Calculated properties

- W/Al(111) (single adatom, 1.5% biaxial compression): transition-state theory on r²SCAN+rVV10 (remark: not checked against measurements; the adatom is metastable, as it's lower once it enters or rearranges the surface; the prefactor is assumed, and may be tenfold off) kex per path, adatom ↔ surface atom (T = 25 °C) 3000 s⁻¹, kex per path, adatom ↔ surface atom (T = 100 °C) 280000 s⁻¹, kex per path, adatom ↔ surface atom (T = 250 °C) 5.4e+07 s⁻¹, kex per path, adatom ↔ surface atom (T = 400 °C) 1.1e+09 s⁻¹
- V/Ni(100) (single adatom): transition-state theory on r²SCAN+rVV10 with RPBE's prefactor (remark: this method missed its lab check on barriers; functionals disagree on its spin; the prefactor is assumed, and may be tenfold off) kex per path, adatom ↔ surface atom (T = 25 °C) 1.6e-07 s⁻¹, kex per path, adatom ↔ surface atom (T = 100 °C) 0.0013 s⁻¹, kex per path, adatom ↔ surface atom (T = 250 °C) 34 s⁻¹, kex per path, adatom ↔ surface atom (T = 400 °C) 9700 s⁻¹
- one W atom adsorbed on the Cu(110) slab with an applied equibiaxial tensile strain of 1.5%: transition-state theory on RPBE with r²SCAN+rVV10's prefactor (remark: not checked against measurements; the adatom is metastable, as it's lower once it enters or rearranges the surface; functionals disagree on its spin; the prefactor is assumed, and may be tenfold off) kex per path, adatom ↔ surface atom (T = 25 °C) 9.5e+10 s⁻¹
- lone Sb ad-atom on Ag(100): transition-state theory on r²SCAN+rVV10 (remark: this method missed its lab check on barriers; the prefactor is assumed, and may be tenfold off) kex per path, adatom ↔ surface atom (T = 25 °C) 2.1 s⁻¹, kex per path, adatom ↔ surface atom (T = 100 °C) 560 s⁻¹, kex per path, adatom ↔ surface atom (T = 250 °C) 320000 s⁻¹, kex per path, adatom ↔ surface atom (T = 400 °C) 1.1e+07 s⁻¹